First-principles data

formula; symmetry; system; theory; result; expt.
B32 LiGa; -; -; DFT (r2SCAN); computed band gap 0.00 eV; -
scheelite LuNbO4; -; -; DFT (PBE); "density 7.50 g/cm³; cohesive energy 7.06 eV/atom"; -
Rb3Fe4Cl12; R-3; -; r2SCAN+U; "density 3.10 g/cm³; energy above competing phases 53 meV/atom"; -
Y2MgCd; Fm-3m; -; DFT (r2SCAN); "largest atomic moment 0.07 μB; magnetisation 0.03 T; size of the spin polarisation at Fermi level 19 %; lead of parallel spins over the best other order 1 meV per magnetic atom"; -
BaSrZnWO6; #82; -; hybrid DFT (HSE06); net magnetic moment 0.00 μB/atom; -
NiCoF6; #12; -; r2SCAN+U; formation energy -1.96 eV/atom; -
Mn2RhIr; #139; -; DFT (r2SCAN); "density 12.40 g/cm³; energy above competing phases 4 meV/atom; cohesive energy 5.20 eV/atom; states at Fermi level 0.64 per eV per atom"; -
Na2FeTeO6; #15; -; DFT (r2SCAN); "largest atomic moment 3.12 μB; magnetisation 0.00 T; lead of parallel spins over the best other order -0.3 meV per magnetic atom"; -
HfZrCo4; #216; -; DFT (PBE); "density 10.26 g/cm³; energy above competing phases 1 meV/atom; cohesive energy 5.79 eV/atom; states at Fermi level 1.32 per eV per atom"; -
chalcopyrite CuGaS2; -; -; r2SCAN+rVV10; "density 4.46 g/cm³; energy above competing phases -67 meV/atom; cohesive energy 4.04 eV/atom"; density = 4.4 g/cm³ (gallite, calculated from lattice constants, X-ray cell)
Co5Zn; #164; double counting: fixed, kelvin: 600; PBEsol+DMFT at 600 K with a fixed double counting, paramagnetic; "paramagnet's gap by DMFT 0.0 eV; mass enhancement by DMFT 3.7; electronic heat capacity coefficient γ by DMFT, per formula unit 202.3 mJ/(mol K²); paramagnet's largest lasting local moment along one axis by DMFT 1.4 μB; largest instantaneous local moment along one axis by DMFT 1.78 μB"; -
Ta6AlSn; #200; -; DFT (PBE); net magnetic moment 0.00 μB/atom; -
BI3; #194; -; HSE06+D3; formation energy 0.05 eV/atom; BI3 (P63/m): formation enthalpy = -11.3 kcal/mol (hydrolysis solution calorimetry)
ScNiGa; P-62m; -; DFT (r2SCAN); net magnetic moment 0.00 μB/atom; -
ScPd2Ga7; #139; ISPIN = 1; DFT (r2SCAN); "density 7.22 g/cm³; cohesive energy 3.71 eV/atom; states at Fermi level 0.24 per eV per atom"; -
Ruddlesden-Popper SrLa2Al2O7; -; -; DFT (PBE); formation energy -3.19 eV/atom; -